Calculated properties

CoCuSi2 [Pmn21] was studied in PBEsol, where its lattice parameter a equals 3.412 angstrom, its lattice constant b equals 5.126 angstrom, its cell length c equals 5.580 angstrom, its theoretical density equals 6.079 g/cc and its mean nearest-neighbour distance equals 2.276 angstrom.
SrCaPbTiO6 [I-4] was studied in PBEsol, where its lattice parameter a equals 5.590 angstrom, its cell length c equals 8.166 angstrom, its theoretical density equals 6.232 g/cc, its mean nearest-neighbour distance equals 2.078 angstrom, its shortest Ti–neighbor distance in the first coordination shell equals 1.945 angstrom and its distance from Ti to its farthest first-shell neighbor equals 1.953 angstrom.
ordered GeS0.25Se0.5Te0.25 [Pm, monoclinic] (-2% uniaxial strain along [010]) was studied in rev-vdW-DF2, where its lattice parameter a equals 4.538 angstrom, its lattice constant b equals 3.844 angstrom, its cell length c equals 11.09 angstrom, its theoretical density equals 5.218 g/cc, its mean nearest-neighbour distance equals 2.554 angstrom and its shortest Se–neighbor distance in the first coordination shell equals 2.581 angstrom.
Within PBE+D3(BJ), MgTiO3 [P4mm] is found to have a lattice parameter a of 3.698 angstrom, a cell length c of 4.560 angstrom, a theoretical density of 3.200 g/cc and a mean nearest-neighbour distance of 1.879 angstrom. Experiment gives MgTiO3 (geikielite, rhombohedral, R-3) a density of 3.896 g/cm³ (X-ray).